DFT results

PBE run on Ta2O5 (Pmmn), (010) surface, 13.1 Å film finished: average nearest-neighbor distance = 1.930 angstrom, geometric slab thickness excluding atomic radii = 11.07 angstrom, min. internuclear distance = 1.890 angstrom
r²SCAN run on ZrTiO4 (P21), (001) surface, 10.3 Å film finished: average nearest-neighbor distance = 1.970 angstrom, geometric slab thickness excluding atomic radii = 9.384 angstrom, min. internuclear distance = 1.887 angstrom